With GGA-PBE, we obtain for BeCdSSe (P3m1, #156) an average electron effective mass of 0.16 mₑ.
With r²SCAN, we obtain for cubic perovskite cesium calcium fluoride (Pm-3m, #221) (at 6 GPa) a theoretical smallest valence-to-conduction band gap at the same k-point of 8.581 eV.
With AM05, we obtain for MoRuNiAl (P4mm, #99) an enthalpy of formation of -0.3 eV per atom.
Calculations on AlBN₂ (Pm, #6) (strained +1.8% in shear between [010] and [100]) with rev-vdW-DF2 yield a mean distance to the closest neighbouring atom of 1.537 Å, a minimum first-shell coordination distance d_min of B of 1.377 Å and a maximum distance from B to its first-shell neighbors of 1.377 Å.